First-principles data

When scheelite-type zirconium germanate (sheared by +2.25% between the [100] and [001] axes) is calculated with GGA-PBEsol (remark: doubtful), the CBM effective mass is 0.86 m0.

We ran GGA-PBEsol on LiNbO3-type ZnGeO3 (R3c) (at 1.5 GPa) and found that its CBM effective mass is 0.22 m0.

We ran r2SCAN meta-GGA on AsP$_3$S$_8$Se$_8$Tl$_4$ (C2) and found that its CBM effective mass is 0.35 m0.

We ran HSE06 hybrid DFT on Rh2BiAsS2 (P21) and found that its CBM effective mass is 0.72 m0.

We ran HSE06+D3 on CO2 (Pa-3) (at 2 GPa) and found that its CBM effective mass is 0.71 m0.

We ran rVV10 on C14H10N4O4 (P-1) and found that its CBM effective mass is 4.04 m0.

We ran WC on SSeTi (I2$_1$2$_1$2$_1$) (under uniaxial strain of +2% in the [010] direction, other dimensions fixed) and found that its CBM effective mass is 1.33 m0.

When rubidium dibromoiodide (RbIBr$_2$) (R$\bar{3}$m) (under uniaxial strain of +2.4% in the [0001] direction) is calculated with MS1, the CBM effective mass is 0.84 m0.

We ran r2SCAN meta-GGA on Lu2Cu2SrPbS6 (Amm2) (+0.75% uniaxial strain along [100]) and found that its CBM effective mass is 0.65 m0.

We ran sX-LDA on AlCa$_2$LiSe$_4$ (I$\bar{4}$) and found that its CBM effective mass is 0.30 m0.

When Cs2SnH5F (I4mm) is calculated with SCAN, the CBM effective mass is 0.54 m0.

When C$_3$H$_8$ClNO$_4$ (P2$_1$/c) (under 1 GPa) is calculated with SCAN+rVV10, the CBM effective mass is 1.24 m0.

When Zn2Hg2SSe3 (R3m) is calculated with mBJ, the CBM effective mass is 0.13 m0.

We ran GGA-PBEsol on NaAgI6 (P-1) and found that its CBM effective mass is 0.79 m0.

We ran r2SCAN meta-GGA on S$_6$Sn$_2$Ti (P$\bar{3}$1m) and found that its CBM effective mass is 0.55 m0.

We ran r2SCAN meta-GGA on MgNOSc (Pbcm) and found that its CBM effective mass is 0.67 m0.

We ran r2SCAN meta-GGA on Ga4SiC4 (P63mc) and found that its CBM effective mass is 0.29 m0.

When aluminum tetraoxycarbide (Al$_4$CO$_4$) (Cmc2$_1$) (sheared by +4.5% between the [010] and [100] axes) is calculated with HSE06 hybrid DFT, the CBM effective mass is 0.39 m0.

We ran GGA-PBEsol on CdMg$_3$O$_7$Zn$_3$ (R3m) ((0001) plane strained biaxially by +2.4%) and found that its CBM effective mass is 0.19 m0.

When MgSe$_2$Zn (Pmc2$_1$) is calculated with LMBJ, the CBM effective mass is 0.23 m0.

We ran TASK on PZT 50/50 (Pb$_2$ZrTiO$_6$) (P4/mmm) (remark: doubtful) and found that its CBM effective mass is 0.87 m0.

When silica (SiO$_2$) (Cc) (+1.5% biaxial strain parallel to (001), zero out-of-plane strain) is calculated with SCAN+rVV10, the CBM effective mass is 0.58 m0. Experiment gives SiO2 (amorphous) an electron mass of 0.5 m_e (film, tunnelling effective mass, thermally grown thin oxide, Fowler-Nordheim tunnelling).

When Cl$_6$Mg$_2$Pb (P$\bar{3}$1m) is calculated with r2SCAN meta-GGA, the CBM effective mass is 0.89 m0.

When BeCd$_5$SSe$_5$ (P3m1) is calculated with GGA-PBEsol, the CBM effective mass is 0.08 m0.